{"formula": "tetragonal ordered CaSe0.5S0.5", "sg": "P4/mmm", "xc": "DFT (r2SCAN)", "bulk over shear modulus": 1.43, "longitudinal sound speed [km/s]": 5.81, "transverse sound speed [km/s]": 3.49, "mean sound speed [km/s]": 3.86, "Debye temperature [K]": 395, "minimum lattice thermal conductivity [W/(m K)]": 0.84}